Computed values

the reaction (CH3)3CNH2* → CH3C(CH2)(CH3)NH2* + H* on Mo(110) by harmonic transition-state theory on RPBE//rev-vdW-DF2 → log10 of the forward rate constant in s⁻¹ (200 °C) 4.5, log10 of the forward rate constant in s⁻¹ (300 °C) 5.8, log10 of the forward rate constant in s⁻¹ (400 °C) 6.8, log10 of the backward rate constant in s⁻¹ (300 °C, per site at unit coverages) 3.5, log10 of the reaction probability per collision from the gas (300 °C) -8.4
H2* dissociation into 2 H* on the Si-terminated (112) surface of tetragonal MoSi2 by harmonic transition-state theory on r2SCAN+rVV10//rev-vdW-DF2 (remark: the same calculation in rev-vdW-DF2 missed its lab check on barriers) → log10 of the forward rate constant in s⁻¹ (200 °C) 3.4, log10 of the forward rate constant in s⁻¹ (300 °C) 4.5, log10 of the forward rate constant in s⁻¹ (400 °C) 5.2, log10 of the backward rate constant in s⁻¹ (300 °C, per site at unit coverages) -2.5, log10 of the reaction probability per collision from the gas (300 °C) -7.0
Ta–I bond cleavage in adsorbed TaI, leaving Ta* and I*, on Al3Ta(110) with Al termination by harmonic transition-state theory on optB88-vdW//rev-vdW-DF2 (remark: the same calculation in rev-vdW-DF2 missed its lab check on barriers) → log10 of the forward rate constant in s⁻¹ (200 °C) 3.5, log10 of the forward rate constant in s⁻¹ (300 °C) 5.0, log10 of the forward rate constant in s⁻¹ (400 °C) 6.1, log10 of the backward rate constant in s⁻¹ (300 °C, per site at unit coverages) 10.7
reaction Rh(hfac)* + H* → Rh* + Hhfac* on Rh(111), Hhfac: hexafluoroacetylacetone (enol), hfac: hexafluoroacetylacetonate by harmonic transition-state theory on rev-vdW-DF2 (remark: this method missed its lab check on barriers; the saddle is only one stage's, and another may be higher; DFT didn't follow the whole path) → log10 of the forward rate constant in s⁻¹ (200 °C, per site at unit coverages) 3.1, log10 of the forward rate constant in s⁻¹ (300 °C, per site at unit coverages) 4.8, log10 of the forward rate constant in s⁻¹ (400 °C, per site at unit coverages) 6.0, log10 of the backward rate constant in s⁻¹ (300 °C, per site at unit coverages) 8.0
CH3CHCH2* dissociation to CH3CCH2* + H* at the (111) surface of copper by harmonic transition-state theory on rev-vdW-DF2 (remark: this method missed its lab check on barriers) → log10 of the forward rate constant in s⁻¹ (200 °C) -0.3, log10 of the forward rate constant in s⁻¹ (300 °C) 2.0, log10 of the forward rate constant in s⁻¹ (400 °C) 3.7, log10 of the backward rate constant in s⁻¹ (300 °C, per site at unit coverages) 8.4, log10 of the reaction probability per collision from the gas (300 °C) -10.8
the reaction SiHCl* → SiH* + Cl* on Si-terminated MnP-type RhSi(011) (axes b < a < c) by harmonic transition-state theory on r2SCAN+rVV10//rev-vdW-DF2 (remark: the same calculation in rev-vdW-DF2 missed its lab check on barriers) → log10 of the forward rate constant in s⁻¹ (200 °C) 9.2, log10 of the forward rate constant in s⁻¹ (300 °C) 9.8, log10 of the forward rate constant in s⁻¹ (400 °C) 10.3, log10 of the backward rate constant in s⁻¹ (300 °C, per site at unit coverages) 9.2
reaction Hdmpd* → dmpd* + H* on Ru(10-11), Hdmpd: 2,4-dimethyl-1,3-pentadiene, dmpd: 2,4-dimethylpentadienyl by harmonic transition-state theory on rev-vdW-DF2 (remark: this method missed its lab check on barriers) → log10 of the forward rate constant in s⁻¹ (200 °C) 9.8, log10 of the forward rate constant in s⁻¹ (300 °C) 10.3, log10 of the forward rate constant in s⁻¹ (400 °C) 10.7, log10 of the backward rate constant in s⁻¹ (300 °C, per site at unit coverages) 3.8, log10 of the reaction probability per collision from the gas (300 °C) 0.0
elementary step Al(N(CH3)2)3* + TiI4* → Al(N(CH3)2)3I* + TiI3* on γ-TiAl(110) with Al termination by harmonic transition-state theory on r2SCAN+rVV10//rev-vdW-DF2 (remark: the same calculation in rev-vdW-DF2 missed its lab check on barriers; the energy of spin polarization is rev-vdW-DF2's; an adsorbed state has a lower form, perhaps behind a barrier; the program warned about an electronic state; close to its periodic image, so may depend on the cell's size; a lower minimum lies just before the saddle; the slab's lower magnetic state isn't used) → log10 of the forward rate constant in s⁻¹ (200 °C, per site at unit coverages) 13.0, log10 of the forward rate constant in s⁻¹ (300 °C, per site at unit coverages) 13.1, log10 of the forward rate constant in s⁻¹ (400 °C, per site at unit coverages) 13.1
elementary step CH3C(CH)CH2* → CH3C(CH)CH* + H* at the Al/Sc-terminated (111) surface of Al3Sc by harmonic transition-state theory on r2SCAN+rVV10//rev-vdW-DF2 (remark: the same calculation in rev-vdW-DF2 missed its lab check on barriers) → log10 of the forward rate constant in s⁻¹ (200 °C) 9.3, log10 of the forward rate constant in s⁻¹ (300 °C) 10.0, log10 of the forward rate constant in s⁻¹ (400 °C) 10.5, log10 of the backward rate constant in s⁻¹ (300 °C, per site at unit coverages) 4.6
step in which adsorbed C2H2 and adsorbed O react to give adsorbed CHC and adsorbed OH on Pt(111) by harmonic transition-state theory on optB88-vdW//rev-vdW-DF2 (remark: the same calculation in rev-vdW-DF2 missed its lab check on barriers) → log10 of the forward rate constant in s⁻¹ (200 °C, per site at unit coverages) -1.2, log10 of the forward rate constant in s⁻¹ (300 °C, per site at unit coverages) 1.4, log10 of the forward rate constant in s⁻¹ (400 °C, per site at unit coverages) 3.2, log10 of the backward rate constant in s⁻¹ (300 °C, per site at unit coverages) 6.8
elementary step SiFI2* → SiFI* + I* at the Co/Si-terminated (100) surface of CoSi by harmonic transition-state theory on optB88-vdW//rev-vdW-DF2 (remark: the same calculation in rev-vdW-DF2 missed its lab check on barriers) → log10 of the forward rate constant in s⁻¹ (200 °C) 10.1, log10 of the forward rate constant in s⁻¹ (300 °C) 10.6, log10 of the forward rate constant in s⁻¹ (400 °C) 10.9, log10 of the backward rate constant in s⁻¹ (300 °C, per site at unit coverages) 11.6
elementary step CH3NC(CH3)NCH2* → CH3CNCH3* + CH2N* on θ-CuAl2(001) with Al termination by harmonic transition-state theory on optB88-vdW//rev-vdW-DF2 (remark: the same calculation in rev-vdW-DF2 missed its lab check on barriers) → log10 of the forward rate constant in s⁻¹ (200 °C) 3.9, log10 of the forward rate constant in s⁻¹ (300 °C) 5.4, log10 of the forward rate constant in s⁻¹ (400 °C) 6.5, log10 of the backward rate constant in s⁻¹ (300 °C, per site at unit coverages) 3.9, log10 of the reaction probability per collision from the gas (300 °C) 0.0
step in which adsorbed Ir(CH2CHCH2)(CO)3 and adsorbed H react to give adsorbed Ir(CO)3 and adsorbed CH3CHCH2 on Ir(211) by harmonic transition-state theory on RPBE//rev-vdW-DF2 (remark: a lower minimum lies just before the saddle; only an estimate, as no saddle converged) → log10 of the forward rate constant in s⁻¹ (200 °C, per site at unit coverages) 10.5, log10 of the forward rate constant in s⁻¹ (300 °C, per site at unit coverages) 11.2, log10 of the forward rate constant in s⁻¹ (400 °C, per site at unit coverages) 11.7
surface reaction TiF3_ad → TiF2_ad + F_ad on Si-precovered, Si-terminated C54-TiSi2(111) (8.8 Si_ad nm⁻²), 1.36 nm² cell by harmonic transition-state theory on rev-vdW-DF2 (remark: this method missed its lab check on clean surfaces' barriers) → log10 of the forward rate constant in s⁻¹ (200 °C) 6.1, log10 of the forward rate constant in s⁻¹ (300 °C) 7.1, log10 of the forward rate constant in s⁻¹ (400 °C) 7.8, log10 of the backward rate constant in s⁻¹ (300 °C, per site at unit coverages) 6.5
the reaction SiI* → I* + Si* on Si-terminated Mo3Si(110) by harmonic transition-state theory on optB88-vdW//rev-vdW-DF2 (remark: the same calculation in rev-vdW-DF2 missed its lab check on barriers; the saddle has no imaginary mode on a rigid slab; the saddle is mainly another motion than the bond's breaking) → log10 of the forward rate constant in s⁻¹ (200 °C) 10.0, log10 of the forward rate constant in s⁻¹ (300 °C) 10.4, log10 of the forward rate constant in s⁻¹ (400 °C) 10.7, log10 of the backward rate constant in s⁻¹ (300 °C, per site at unit coverages) 7.0
CH2N* dissociation to HCN* + H* at the (111) surface of nickel by harmonic transition-state theory on rev-vdW-DF2 (remark: this method missed its lab check on barriers) → log10 of the forward rate constant in s⁻¹ (200 °C) 5.6, log10 of the forward rate constant in s⁻¹ (300 °C) 7.0, log10 of the forward rate constant in s⁻¹ (400 °C) 7.9, log10 of the backward rate constant in s⁻¹ (300 °C, per site at unit coverages) 4.7